Calculated properties

Calculations on gaseous Bi(OMe)2 (name: dimethoxobismuth) with ωB97X-D3(BJ) yield a charge on the Bi atom from Hirshfeld population analysis (HPA) of 0.51 e, a net Hirshfeld charge per methoxo group of -0.26 e, a Bi Hirshfeld spin population of 0.87 and a spin population per OMe ligand (Hirshfeld) of 0.07.
With ωB97X-D3(BJ), we obtain for gaseous BiMe2 (name: dimethylbismuth) a charge on the Bi atom from Hirshfeld population analysis (HPA) of 0.24 e, a Hirshfeld partial charge on each Me ligand of -0.12 e, a Bi Hirshfeld spin population of 0.91 and a Hirshfeld N$_α$ − N$_β$ for each methyl ligand of 0.05.
Calculations on gaseous Bi(vinyl)3 (name: trivinylbismuth) with ωB97X-D3(BJ) yield a charge on the Bi atom from Hirshfeld population analysis (HPA) of 0.36 e and a Hirshfeld charge on each vinyl ligand of -0.12 e.
With ωB97X-D3(BJ), we obtain for gaseous BiOF⁻ (doublet, anion of: fluorooxobismuth) a charge on the Bi atom from Hirshfeld population analysis (HPA) of 0.03 e, a charge on the O atom from Hirshfeld population analysis (HPA) of -0.60 e, a charge on the F atom from Hirshfeld population analysis (HPA) of -0.42 e, a Bi Hirshfeld spin population of 0.73, an O Hirshfeld spin population of 0.24 and a F Hirshfeld spin population of 0.03.
With ωB97X-D3(BJ), we obtain for gaseous BiPh3⁻ (doublet, anion of: triphenylbismuth) (remark: the ion is at best metastable) a charge on the Bi atom from Hirshfeld population analysis (HPA) of 0.18 e, a least positive Hirshfeld charge on one phenyl ligand of -0.42 e, a most positive Hirshfeld charge on one phenyl ligand of -0.35 e, a Bi Hirshfeld spin population of 0.47, a lowest Hirshfeld spin population on one phenyl ligand of 0.10 and a highest Hirshfeld spin population on one phenyl ligand of 0.21.
With ωB97X-D3(BJ), we obtain for gaseous Bi(OMe)3⁻ (doublet, anion of: trimethoxobismuth) a charge on the Bi atom from Hirshfeld population analysis (HPA) of 0.36 e, an algebraically smallest sum of Hirshfeld atomic charges over one CH₃O ligand of -0.50 e, a most positive Hirshfeld fragment charge of a methoxo (OCH₃) ligand of -0.36 e, a Bi Hirshfeld spin population of 0.80, a lowest Hirshfeld spin population among the individual methoxo ligands of 0.06 and a highest Hirshfeld spin population among the individual methoxo ligands of 0.08.
Calculations on gaseous Bi(OtBu)3⁺ (doublet, cation of: tris(tert-butoxo)bismuth) with ωB97X-D3(BJ) yield a charge on the Bi atom from Hirshfeld population analysis (HPA) of 0.79 e, a least positive Hirshfeld charge on one tert-butoxo ligand of -0.06 e, a most positive Hirshfeld charge on one tert-butoxo ligand of 0.33 e, a Bi Hirshfeld spin population of 0.01, a lowest Hirshfeld spin population on one tert-butoxo ligand of 0.00 and a highest Hirshfeld spin population on one tert-butoxo ligand of 0.98.
Calculations on gaseous BiBr2⁺ (singlet, cation of: bismuth dibromide) with ωB97X-D3(BJ) yield a charge on the Bi atom from Hirshfeld population analysis (HPA) of 0.90 e and a Hirshfeld charge q(Br) per atom of 0.05 e.